Calculated properties

At the transition-state theory on optB88-vdW//r²SCAN+rVV10 (no better than guessing on published processes) level, the initial uptake of (cyclopentadienyl)tris(dimethylamido)hafnium after the inhibitor C6H6 (100 Pa; a layer with a one-molecule gap in each cell wherever it stays) on W(110) (clean) vs. a-SiO2 (4.1 OH nm⁻²) (precursor at 10 Pa) (remark: r2SCAN+rVV10 missed its lab check on sticking probabilities; first steps on ideal surfaces, not a film's selectivity; one patch of a glass that a learned potential made; the slab has a lower form; this approach missed its lab check on selectivity; uptake on W(110) is rough) shows a log10 of the uptake rate ratio of W(110) to SiO2 at 250 °C of -4.1 and a log10 of the uptake rate ratio of W(110) to SiO2 at 350 °C of -5.1.